ωB97X-D3(BJ) predicts that the gas-phase protolysis Cu(acac)2 + N2H4 → Cu(NH2NH)(acac) + Hacac (Hacac: acetylacetone (enol), acac: acetylacetonate) has a ΔrS(298 K, 1 bar) of 45.8 J/(mol K) and a ΣZPE(products) − ΣZPE(reactants) of -4.0 kJ/mol. ωB97X-D3(BJ) predicts that the gas-phase oxidative addition Pt(acac)2 + NH3 → PtH(acac)2(NH2) (acac: acetylacetonate) (remark: a species has a lower, rearranged form) has a ΔrS(298 K, 1 bar) of -135.0 J/(mol K) and a ΣZPE(products) − ΣZPE(reactants) of 3.9 kJ/mol. ωB97X-D3(BJ) gives the gas-phase formation of HfF3I and AlFI2 from HfF4 and AlI3 via ligand exchange a ΔrS(298 K, 1 bar) of 23.1 J/(mol K) and a ΣZPE(products) − ΣZPE(reactants) of 0.7 kJ/mol. ωB97X-D3(BJ) predicts that the gas-phase formation of WO(C2H5)Cl3 and Al(C2H5)2Cl from WOCl4 and Al(C2H5)3 via ligand exchange has a ΔrS(298 K, 1 bar) of 6.5 J/(mol K) and a ΣZPE(products) − ΣZPE(reactants) of 4.8 kJ/mol. ωB97X-D3(BJ) predicts that the gas-phase addition pathway from MoO2I2 + HI to MoO(OH)I3 has a ΔrS(298 K, 1 bar) of -138.4 J/(mol K) and a ΣZPE(products) − ΣZPE(reactants) of 14.7 kJ/mol. ωB97X-D3(BJ) gives Ir(acac)(CO) + CH4 → IrH(acac)(CH3)(CO) (gas-phase oxidative addition) (acac: acetylacetonate) a ΔrS(298 K, 1 bar) of -132.3 J/(mol K) and a ΣZPE(products) − ΣZPE(reactants) of 0.7 kJ/mol. ωB97X-D3(BJ) gives the gas-phase silylation MoO2(acac)2 + SiH4 → MoO2(SiH3)(acac) + Hacac (Hacac: acetylacetone (enol), acac: acetylacetonate) (remark: a species has a lower, rearranged form) a ΔrS(298 K, 1 bar) of 61.6 J/(mol K) and a ΣZPE(products) − ΣZPE(reactants) of 9.1 kJ/mol. ωB97X-D3(BJ) (ωB97X-V for some structures) predicts that the gas-phase oxidative addition MoCp(CO)(NO) + CH3OH → MoH(CH3O)Cp(CO)(NO) has a ΔrS(298 K, 1 bar) of -172.9 J/(mol K) and a ΣZPE(products) − ΣZPE(reactants) of -2.0 kJ/mol. ωB97X-D3(BJ) predicts that the gas-phase protolysis Rh(cod)Cp + CH3OH → Rh(CH3O)(cod) + CpH (cod: 1,5-cyclooctadiene) has a ΔrS(298 K, 1 bar) of 10.0 J/(mol K) and a ΣZPE(products) − ΣZPE(reactants) of -6.3 kJ/mol. ωB97X-D3(BJ) predicts that the gas-phase abstraction Ni(acac)2 + OH → Ni(CH3C(O)CHC(CH2)O)(acac) + H2O (acac: acetylacetonate) (remark: a ground state's spin is unsure) has a ΔrS(298 K, 1 bar) of 4.9 J/(mol K) and a ΣZPE(products) − ΣZPE(reactants) of -1.4 kJ/mol. ωB97X-D3(BJ) gives the reaction of NbF5 with Si2Cl6 to form Nb(SiCl3)F4 and SiCl3F in the gas phase a ΔrS(298 K, 1 bar) of 16.0 J/(mol K) and a ΣZPE(products) − ΣZPE(reactants) of 0.9 kJ/mol. ωB97X-D3(BJ) gives the gas-phase abstraction Al(CH3CH(CH3)O)(CH3)2 + OH → Al(CH3CH(CH2)O)(CH3)2 + H2O a ΔrS(298 K, 1 bar) of 5.5 J/(mol K) and a ΣZPE(products) − ΣZPE(reactants) of -5.5 kJ/mol.